Simulation summary

r²SCAN+rVV10 predicts that a neutral Se atom on P's site in H-covered InP(001)-2×2 (one H on each dimer, 1.39 nm² cell) (remark: this method missed its lab check; includes a rearrangement of the surface) has a segregation energy from the ninth atomic layer to the top atomic layer (a covered site) (negative if favourable) of -0.02 eV.